{"formula": "SrP2", "sg": "P2_1/c, No. 14", "case": "(0 1 0) surface plane", "xc": "DFT-r2SCAN", "E_surf [J/m²]": 0.60}
{"formula": "Co4RuAl", "sg": "C2/m, No. 12", "case": "(2 0 -1) surface plane", "xc": "DFT-r2SCAN", "E_surf [J/m²]": 2.29}
{"formula": "NiNb3S6", "sg": "P6_322, No. 182", "case": "(0001) surface plane", "xc": "DFT-r2SCAN", "E_surf [J/m²]": 0.55}
{"formula": "BaSrCaIn6O12", "sg": "P-6, No. 174", "case": "(11-20) surface plane", "xc": "DFT-r2SCAN", "remark": "may be polar", "E_surf [J/m²]": 1.72}
{"formula": "Y6GaS4", "sg": "Cmcm, No. 63", "case": "(0 2 3) surface plane", "xc": "DFT-PBEsol", "E_surf [J/m²]": 1.10}
{"formula": "Ta2V3C4", "sg": "C2/m, No. 12", "case": "(0 0 1) surface plane", "xc": "DFT-r2SCAN", "E_surf [J/m²]": 2.54}
{"formula": "Ni2Be", "sg": "I4/mmm", "case": "(103) surface", "xc": "DFT-r2SCAN", "E_surf [J/m²]": 2.39}
{"formula": "ZrPtZn5", "sg": "P4/mmm, No. 123", "case": "(1 0 0) surface plane", "xc": "DFT-r2SCAN", "E_surf [J/m²]": 1.50}